Measurements on undoped CdS (zincblende, F-43m) find a band gap of 2.4 eV (300 K, direct).
Q: What does DFT-HSE06 give for a Ti atom occupying a Cd lattice site in zinc-blende CdS (F-43m, cubic) (substituted fraction x = 1/16)?
A: The calculated widest gap near the Fermi level is 1.787 eV and the calculated gap between filled and empty levels is 0.471 eV.